{"compound": "LiNiOF", "space_group": "Pmmn", "method": "LDA+U, by the generalised Bloch theorem", "gain of a spin spiral over the lowest collinear order, by the generalised Bloch theorem [meV per magnetic atom]": 0.0}
{"compound": "LiFe2NbO6", "space_group": "Pbcn", "method": "LDA+U, by the generalised Bloch theorem", "gain of a spin spiral over the lowest collinear order, by the generalised Bloch theorem [meV per magnetic atom]": 5.4, "period of the spin spiral, by the generalised Bloch theorem [Å]": 23}
{"compound": "FeZnGa", "space_group": "P-3m1", "method": "LDA, by the generalised Bloch theorem", "gain of a spin spiral over the lowest collinear order, by the generalised Bloch theorem [meV per magnetic atom]": 0.0}
{"compound": "LiCu2O2", "space_group": "Pnma", "method": "LDA+U, by the generalised Bloch theorem", "gain of a spin spiral over the lowest collinear order, by the generalised Bloch theorem [meV per magnetic atom]": 2.0}
{"compound": "beta-MnO2", "space_group": "P42/mnm", "method": "LDA+U, by the generalised Bloch theorem", "gain of a spin spiral over the lowest collinear order, by the generalised Bloch theorem [meV per magnetic atom]": 1.5, "period of the spin spiral, by the generalised Bloch theorem [Å]": 12}
{"compound": "Cu2NiCl6", "space_group": "C2/m", "method": "LDA+U, by the generalised Bloch theorem", "gain of a spin spiral over the lowest collinear order, by the generalised Bloch theorem [meV per magnetic atom]": 0.0}
{"compound": "WCo2Pt", "space_group": "I-4m2", "method": "LDA, by the generalised Bloch theorem", "gain of a spin spiral over the lowest collinear order, by the generalised Bloch theorem [meV per magnetic atom]": 0.0}
{"compound": "Fe2AlMoO6", "space_group": "R3", "method": "LDA+U, by the generalised Bloch theorem", "gain of a spin spiral over the lowest collinear order, by the generalised Bloch theorem [meV per magnetic atom]": 2.1, "period of the spin spiral, by the generalised Bloch theorem [Å]": 21}